Formula; Space group; Theory; net spin moment [μB per atom]
CsCdBi; P2_13; DFT-PBE; 0.0
half-Heusler HfIrSb; -; r2SCAN+rVV10; 0.0